{"formula": "monoclinic Al5P3As2", "sg": "Cm", "case": "at 2 GPa", "xc": "r2SCAN meta-GGA", "static dielectric constant κ": 9.7}
{"formula": "orthorhombic Ca2NaKF2Br4", "sg": "Amm2", "xc": "DFT (PBEsol)", "static dielectric constant κ": 6.9}
{"formula": "MoO3", "sg": "P63", "case": "+2.4% biaxial strain in the (10-10) plane, other dimensions held", "experiment": "unstrained MoO3 (Pnma): static permittivity = 17 (at 1 kHz)", "xc": "r2SCAN meta-GGA", "static dielectric constant κ": 13.2}
{"formula": "CsBe4P3", "sg": "P4/mmm", "xc": "r2SCAN meta-GGA", "remark": "doubtful", "static dielectric constant κ": 15.0}
{"formula": "cubic cadmium hafnium oxide Cd6HfO8", "sg": "Fm-3m", "xc": "r2SCAN meta-GGA", "remark": "doubtful", "static dielectric constant κ": 15.5}
{"formula": "tetragonal magnesium cadmium zinc telluride Mg2CdZnTe4", "sg": "P-4m2", "case": "+3% biaxial strain in the (110) plane, other dimensions held", "xc": "LDA+U", "remark": "doubtful", "static dielectric constant κ": 10.2}
{"formula": "rhombohedral cadmium indium tin oxide CdIn2SnO6", "sg": "R3", "case": "-1.5% uniaxial strain along [1-100]", "xc": "DFT (PBEsol)", "remark": "doubtful", "static dielectric constant κ": 13.1}
{"formula": "orthorhombic strontium platinum oxide SrPtO3", "sg": "Cmcm", "xc": "DFT (PBEsol)", "remark": "doubtful", "static dielectric constant κ": 12.7}